Calculated properties

1. clean AlN(0001)-2×2 with Al adatoms, neutral Y atom on Al's site, 1.00 nm² cell: r2SCAN+rVV10 (remark: includes a rearrangement of the surface) mean length of the Y atom's bonds to the host (in an adatom's place) 2.97 Å, mean length of the Y atom's bonds to the host (in the top atomic layer (a site that bears an adatom)) 2.48 Å, mean length of the Y atom's bonds to the host (in the top atomic layer (a threefold site)) 2.30 Å, mean length of the Y atom's bonds to the host (in the third atomic layer) 2.21 Å, mean length of the Y atom's bonds to the host (in the fifth atomic layer) 2.19 Å